Task: estimate the BLYP result for a neutral vacancy on the In sublattice (VIn) in hexagonal InZr₄C₂Se [P6̄m2] (32-atom cell, from the pure elements) (remark: doubtful: it includes the strain energy of another functional's geometry).
Answer: formation enthalpy 1.90 eV

Q: What does PBEsol give for a neutral O vacancy (next to 2 Cd, 1 Mg and 1 Zn) in Mg2CdZnO4 [Cm] (32-atom cell, from the pure elements)?
A: The formation enthalpy is 2.91 eV.

Task: estimate the LDA result for a neutral vacancy on the P sublattice (VP) (site 2 of 2) in orthorhombic calcium platinum phosphide (CaPtP) [Pmc2₁] (24-atom cell, from the pure elements) (remark: doubtful: it includes the strain energy of another functional's geometry).
Answer: formation enthalpy 3.35 eV

Task: estimate the AM05 result for a neutral vacancy on the Rh sublattice (VRh) in hexagonal Nb-Rh-Al compound Nb₂RhAl₃ [P6₃/mmc] (36-atom cell, from the pure elements) (remark: doubtful: it includes the strain energy of another functional's geometry).
Answer: formation enthalpy 3.24 eV

Task: estimate the AM05 result for a neutral vacancy on the Pd sublattice (VPd) in triclinic Mg-La-Pd compound Mg₁₀LaPd₂ [P1̄] (26-atom cell, from the pure elements) (remark: doubtful: it includes the strain energy of another functional's geometry).
Answer: formation enthalpy 2.44 eV

Q: What does HSE06 give for neutral antisite Au on the Y sublattice (AuY) in trigonal CuAgAuY₃Mg₃ [P3] (27-atom cell, from the pure elements) (remark: doubtful: it includes the strain energy of another functional's geometry)?
A: The formation enthalpy is 1.00 eV.

Q: What does SevenNet-0 (machine-learned potential) give for a neutral Sb vacancy in Ga4PAs2Sb [Amm2] (32-atom cell, from the pure elements)?
A: The formation enthalpy is 1.58 eV.

Q: What does PET-OMAD-S (machine-learned potential) give for neutral antisite Ti on the Sn sublattice (TiSn) (site 1 of 2) in triclinic titanium tin platinum selenide (TiSn₂PtSe₈) [P1] (24-atom cell, from the pure elements) (remark: doubtful: it includes the strain energy of another functional's geometry)?
A: The formation enthalpy is -1.30 eV.